First-principles data

With r²SCAN+rVV10//rev-vdW-DF2, we obtain for the reaction Ta(NH2)(Cp)* → Ta(NH2)* + (Cp)* on N-terminated ε-TaN(10-11) (remark: this method puts whole depositions too far uphill) a reaction energy for separately adsorbed reactants and products of 0.68 eV. Calculations on the reaction O-H* + Cu(hfac)2 → O-Cu(hfac)* + Hhfac (first ligand exchange) on hydroxylated monoclinic HfO2(-111), with 2.3 terminal OH and 2.3 bridging OH per nm² (1.31 nm² cell) with r²SCAN+rVV10 (remark: not checked against measurements) yield a reaction energy ΔE, separated reactants → separated products of -0.30 eV, an E_rxn at the most stable site found (separated products vs. separated reactants) of -0.46 eV, a reaction energy from separated reactants to adsorbed products, before desorption of -1.60 eV and an energy needed to release the adsorbed product into the gas phase of 1.30 eV. Calculations on the reaction Mo(CH3C(CH2)(CH3)N)((CH3)3CN)* → Mo((CH3)3CN)* + CH3C(CH2)(CH3)N* on Si-terminated Mo5Si3(110) with optB88-vdW//rev-vdW-DF2 (remark: this method puts whole depositions too far uphill) yield a reaction energy for separately adsorbed reactants and products of 0.46 eV. Calculations on the elementary step SiH₂Cl₂* → SiH₂Cl* + Cl* on the Si termination of CoSi₂(111) at 5.4 nm⁻² Co precoverage (1.12 nm² cell) with r²SCAN+rVV10//rev-vdW-DF2 (remark: not checked against measurements; may include the slab's own magnetism; an adsorbed state may be short-lived; it may split as it lands) yield a reaction energy for separately adsorbed reactants and products of -0.48 eV.